PBEsol predicts that the (100) surface plane of TaVMo intermetallic [P4/nmm] (slab thickness = 6.2 Å) has an electronic density of states near the Fermi level (within about 0.2 eV) of 1.057 states/eV per atom. HSE06 predicts that Cr substituting for Au in β-Ti3Au [Pm-3n] (1 in 8) has an electronic density of states near the Fermi level (within about 0.4 eV) of 0.797 states/eV per atom. r²SCAN gives the (010) surface of In3PSb2 [Cm] (20.1 Å film) a conduction band minimum below the vacuum level of 4.2 eV. r²SCAN predicts that the (10-10) surface plane of ZnIr2Sn2 intermetallic [P-3m1] (slab thickness = 11.3 Å) has an electronic density of states near the Fermi level (within about 0.2 eV) of 0.428 states/eV per atom. r²SCAN predicts that As substituting for Si (site 2 of 2) in Ti4Pt4GeSi3 [I-42m] (1 in 6) has a unit cell dimension a of 5.903 Å, a c-axis lattice parameter of 11.79 Å, a doped-site bond distance d_avg, averaged over the 4 nearest neighbours of 2.589 Å and a change in average atomic volume of 0.717 %. LDA gives Sc4C2Bi [R-3m] (remark: doubtful: it includes the strain energy of another functional's geometry) a formation enthalpy of -0.6 eV per atom. PBEsol+DMFT gives the neutral point defect v_Sc (site 1 of 2) in scandium iron carbide Sc3FeC3 [Cmcm] (supercell size: 28 atoms) a long-time d-shell moment in the paramagnet (maximum over sites) of 0.520 μ_B and a largest equal-time local magnetic moment of any d shell of 1.751 μ_B. DD-RSH-CAM gives the point defect S_Te in Cu3NbSe3Te [R3m] (1-in-4 replacement) a calculated largest gap near EF of 2.169 eV and a calculated energy gap between occupied and unoccupied states of 2.169 eV. PBEsol gives MnFe2Ni intermetallic [I4/mmm] (remark: doubtful) a volume of 11 Å³/atom. LDA gives the (110) surface plane of In2GeSTe2 [I4mm] (slab thickness = 5.9 Å) an E_vac − EF of 4.3 eV. HSE06 gives the (100) surface plane of Ni3GeSe4 [I-42m] (slab thickness = 13.4 Å) (remark: doubtful: it includes the strain energy of another functional's geometry) a surface energy σ of 0.5 J m-2. vdW-DF3-opt2 gives the neutral point defect v_Zn in SrCa2Zn2Ga2 intermetallic [R-3m] (28-atom supercell, elemental reference states) (remark: doubtful: it includes the strain energy of another functional's geometry) a formation energy of 1.2 eV. HSE06 gives the point defect Ge_In (site 3 of 3) in copper indium aluminum selenide Cu4In3AlSe8 [P1] (1-in-6 replacement) (remark: doubtful) a substitution energy E_sub of 1.9 eV. BEEF-vdW gives the titanium tantalum germanide Ti2TaGe2 [P4/mbm] an electronic density of states near the Fermi level (within about 0.4 eV) of 0.514 states/eV per atom. HSE06 gives a two-dimensional structure of tin hafnium fluoride Sn2HfF8 a conduction band minimum below the vacuum level of 1.4 eV. rVV10 gives the point defect Pb_Sb in In3SbTe6 [P2_1/m] (1-in-4 replacement) an electronic density of states near the Fermi level (within about 0.4 eV) of 0.231 states/eV per atom.